DFT results

In<sub>2</sub>O<sub>8</sub>PTa in Cmmm, P = 6 GPa / PBEsol / volume 10.8 Å³/atom
BeSe<sub>2</sub> in Pnnm / HSE06 / calculated band gap 1.13 eV
Ba2RuFeO6 in Fm-3m / r2SCAN / largest spin moment on one atom 4.036 μB
Al<sub>3</sub>NiTi in P3m1 / SevenNet-l3i5 (machine-learned potential) / elastic constant C44 48.27 GPa / Poisson's ratio (Hill average) 0.358 / longitudinal speed of sound in a polycrystal 5.898 km/s / transverse speed of sound in a polycrystal 2.770 km/s / elastic Debye temperature 368.5 K
PdAgGa2 in P4/mmm / WC (remark: doubtful) / mean Fermi velocity 8.582 10⁵ m/s
NpO<sub>5</sub>Se, sheet / r2SCAN / largest spin moment on one atom 0.768 μB
NiSe<sub>2</sub> in Pa-3 / optB86b-vdW / density of states within about 0.4 eV of the Fermi level 0.643 states/eV per atom
Ti3ZrS8 in R-3m / r²SCAN+D3(BJ) / mean electron effective mass 0.53 m_e